Calculated properties

| crystal | case | theory | remark | Gibbs energy of the product complex relative to the separated reactants (25 °C) [kJ/mol] |
|---|---|---|---|---|
| Si(CH3)F2–OSiH3 + HF·H3O⁺ (aqueous Si–O cleavage, low-k OSG cluster model) | 3 further explicit waters, etchant at 1 mol/L, its parts already together, associative path | ωB97M-V/C-PCM//B3LYP-D4 | this method missed its lab check | 30.9 |
| the aqueous cleavage of the Si-N bond of SiF3-N(SiH3)2 (a cluster model of silicon nitride) by H3PO4 | 1 further explicit water, etchant at 1 mol/L, associative path | LC-ωPBE-D3(BJ)/SMD//B3LYP-D4 | this method missed its lab check | -22.0 |
| aqueous cleavage of the Si-O bond of Si(OH)3-OAs(OH)2 (a cluster model of arsenic-doped oxide) by HF with H3PO4 | 3 further explicit waters, etchant at 1 mol/L, its parts already together, associative path | PBE0-D3(BJ)/SMD//B3LYP-D4 | this method missed its lab check | -13.5 |
| cleavage by F⁻ with NH4⁺ of the Si–N bond of Si(OSiH3)(NH2)2–NHSiH3, a silicon oxynitride cluster, in aqueous medium | 3 further explicit waters, etchant at 1 mol/L, its parts already together, associative path | ωB97M-V/C-PCM//B3LYP-D4 | this method missed its lab check | -36.1 |
| In–O bond-breaking reaction in the etching of In2O3 by aqueous HF2⁻ with NH4⁺, modeled by the In(OH)2(H2O)-OIn(OH)2(H2O) cluster | 3 further explicit waters, etchant at 1 mol/L, its parts already together, a path on which the metal first binds the new group | LC-ωPBE-D3(BJ)/SMD//B3LYP-D4 | this method missed its lab check; includes the metal's uptake of water; the metal may hold too few waters; forms with a further bridge, which can be much lower, were left out | -55.1 |
| H2O2-induced Ta–N bond breaking without O–O dissociation at an oxidized tantalum nitride surface in water (cluster model: TaO(OH)2-NHTaO(OH)2) | 3 further explicit waters, etchant at 1 mol/L, a path on which the metal first binds the new group | LC-ωPBE-D3(BJ)/SMD//B3LYP-D4 | this method missed its lab check; includes the metal's uptake of water; the metal may hold too few waters; forms with a further bridge, which can be much lower, were left out | -199.4 |
| reaction of Si(NH2)(OH)2-NH2 (cluster model of silicon nitride) with HO2⁻ in water that cleaves the Si-N bond of the cluster while leaving the O-O bond of HO2⁻ intact | 3 further explicit waters, etchant at 1 mol/L, associative path | PBE0-D3(BJ)/SMD//B3LYP-D4 | this method missed its lab check | -34.7 |
| Si(OH)F-Si + NH2O⁻ reaction in water (Si–Si cleavage, (100)-like edge of the H-capped Si10 cage) | 3 further explicit waters, etchant at 1 mol/L, associative path | ωB97M-V/C-PCM//B3LYP-D4 | this method missed its lab check | -114.0 |
| Si-O bond-cleavage reaction of Si(C(CH3)3)(OH)2-OSiH3 with HF and H3O⁺ in aqueous medium (cluster model of low-k film or silane monolayer) | 3 further explicit waters, etchant at 1 mol/L, its parts already together, associative path | r²SCAN-D4/SMD//B3LYP-D4 | this method missed its lab check | 8.8 |
| the aqueous cleavage of the Sc-N bond of ScF2(H2O)-NHSc(OH)2(H2O) (a cluster model of ScN) by HF2⁻ | 3 further explicit waters, etchant at 1 mol/L, a path on which the metal first binds the new group | PBE0-D3(BJ)/SMD//B3LYP-D4 | this method missed its lab check; includes the metal's uptake of water; the metal may hold too few waters; forms with a further bridge, which can be much lower, were left out | -177.1 |
| the aqueous cleavage of the Si-N bond of SiF2-NH in the ring SiF2NH(SiH2NH) (a cluster model of silicon nitride) by F⁻ | 3 further explicit waters, etchant at 1 mol/L, associative path | ωB97M-V/SMD//B3LYP-D4 | this method missed its lab check | -119.5 |
| F⁻-assisted Ge–Si bond oxidation by H2O2 in water for the GeH3-SiH3 cluster model of SiGe | 3 further explicit waters, etchant at 1 mol/L, its parts already together, multistep oxidation | ωB97M-V/SMD//B3LYP-D4 | this method missed its lab check | -400.7 |
| cleavage by F⁻ with NH4⁺ of the Si–N bond of Si(OSiH3)3–NHSiH3, a silicon oxynitride cluster, in aqueous medium | 3 further explicit waters, etchant at 1 mol/L, its parts already together, associative path | ωB97M-V/SMD//B3LYP-D4 | this method missed its lab check | -0.8 |
| HF2⁻ attack on a SiH2(GeH3)-GeH3 cluster representing SiGe with Si–Ge bond rupture in aqueous medium | no further explicit waters, etchant at 1 mol/L, associative path | ωB97M-V/SMD//B3LYP-D4 | this method missed its lab check; with so few waters the separated reactants lie too high, so the etchant seems too reactive | -67.4 |
| HF2⁻ attack on a Si(GeH3)(OH)2-GeH3 cluster representing SiGe with Si–Ge bond rupture in aqueous medium | 4 further explicit waters, etchant at 1 mol/L, associative path | r²SCAN-D4/SMD//B3LYP-D4 | this method missed its lab check | -88.6 |
| the aqueous cleavage of the Si-F bond of Si(OH)3-F by water (helped by F⁻) | 3 further explicit waters, etchant at 1 mol/L, associative path | ωB97M-V/SMD//B3LYP-D4 | this method missed its lab check | 6.8 |